Q: What does r2SCAN+rVV10 give for KMnAs in P4/nmm (for T = 300 K)?
A: The κ_lat is 5.6 W/(m K), the lattice thermal conductivity κ_l in the absence of isotopic disorder is 5.6 W/(m K), the lattice thermal conductivity at a grain size of 100 nm is 4.0 W/(m K), the lattice thermal diffusivity (D_lat) is 3.4 mm²/s, the C_V/V is 1.64 MJ/(m³ K) and the heat-capacity-weighted anharmonic phonon linewidth as a percentage of frequency is 0.84.

Task: estimate the r2SCAN+rVV10 result for GeSiAsP in P3m1 (at 600 K).
Answer: lattice contribution to the thermal conductivity parallel to a 27 W/(m K), b-direction phonon thermal conductivity k_ph 27 W/(m K) and lattice thermal conductivity along the c axis 2.1 W/(m K)

Q: What does r2SCAN+rVV10 give for HfGeS3 in Pnma (for T = 300 K)?
A: The κ_lat is 3.8 W/(m K), the lattice thermal conductivity κ_l in the absence of isotopic disorder is 3.9 W/(m K), the lattice thermal conductivity at a grain size of 100 nm is 2.8 W/(m K), the lattice thermal diffusivity (D_lat) is 2.3 mm²/s, the C_V/V is 1.64 MJ/(m³ K) and the heat-capacity-weighted anharmonic phonon linewidth as a percentage of frequency is 2.5.

Task: estimate the r2SCAN+rVV10 result for SnSe2 in I-42d (for T = 600 K).
Answer: lattice contribution to the thermal conductivity parallel to a 0.53 W/(m K), b-direction phonon thermal conductivity k_ph 0.53 W/(m K) and lattice thermal conductivity along the c axis 0.90 W/(m K)

Q: What does r2SCAN give for Mn2ZrS4 in P4122 (for T = 300 K)?
A: The κ_lat is 3.0 W/(m K), the lattice thermal conductivity κ_l in the absence of isotopic disorder is 3.0 W/(m K), the lattice thermal conductivity at a grain size of 100 nm is 1.7 W/(m K), the lattice thermal diffusivity (D_lat) is 1.6 mm²/s, the C_V/V is 1.82 MJ/(m³ K) and the heat-capacity-weighted anharmonic phonon linewidth as a percentage of frequency is 3.5.

Q: What does r2SCAN give for CdGeAsP in I212121 (at 300 K)?
A: The lattice contribution to the thermal conductivity parallel to a is 8.4 W/(m K), the b-direction phonon thermal conductivity k_ph is 8.6 W/(m K) and the lattice thermal conductivity along the c axis is 7.8 W/(m K).

Q: What does r2SCAN give for Na2Cu2ZrS4 in C2/m (for T = 300 K)?
A: The lattice contribution to the thermal conductivity parallel to a is 1.8 W/(m K), the b-direction phonon thermal conductivity k_ph is 2.7 W/(m K) and the lattice thermal conductivity along the c axis is 1.1 W/(m K).

Q: What does r2SCAN+rVV10 give for VO(PO4) in P4/n (for T = 600 K)?
A: The lattice contribution to the thermal conductivity parallel to a is 6.6 W/(m K), the b-direction phonon thermal conductivity k_ph is 6.6 W/(m K) and the lattice thermal conductivity along the c axis is 1.5 W/(m K).

Q: What does r2SCAN give for Na3AuS2 in R-3c (for T = 300 K)?
A: The lattice contribution to the thermal conductivity parallel to a is 1.6 W/(m K), the b-direction phonon thermal conductivity k_ph is 1.6 W/(m K) and the lattice thermal conductivity along the c axis is 2.7 W/(m K).

Task: estimate the r2SCAN+rVV10 result for CsGdZnSe3 in Cmcm (for T = 300 K).
Answer: lattice contribution to the thermal conductivity parallel to a 2.5 W/(m K), b-direction phonon thermal conductivity k_ph 0.67 W/(m K) and lattice thermal conductivity along the c axis 1.3 W/(m K)

Task: estimate the r2SCAN+U result for MnCrSb2O8 in Cmmm (for T = 300 K).
Answer: κ_lat 28 W/(m K), lattice thermal conductivity κ_l in the absence of isotopic disorder 28 W/(m K), lattice thermal conductivity at a grain size of 100 nm 16 W/(m K), lattice thermal diffusivity (D_lat) 10 mm²/s, C_V/V 2.71 MJ/(m³ K) and heat-capacity-weighted anharmonic phonon linewidth as a percentage of frequency 0.91

Task: estimate the r2SCAN result for Sr3(BO3)P in P63/mmc (for T = 600 K).
Answer: lattice contribution to the thermal conductivity parallel to a 1.6 W/(m K), b-direction phonon thermal conductivity k_ph 1.6 W/(m K) and lattice thermal conductivity along the c axis 1.5 W/(m K)